Simulation summary

## the reaction HCOOH* → COOH* + H* on Mo(321) precovered with 10.8 F per nm², 1.11 nm² cell
harmonic transition-state theory on optB88-vdW//rev-vdW-DF2 results
remark: the same calculation in rev-vdW-DF2 missed its lab check on clean surfaces' barriers; any barrier to entering the layer is left out
log10(reaction probability per collision from the gas) at 300 °C, site blocking by the layer ignored: -5.1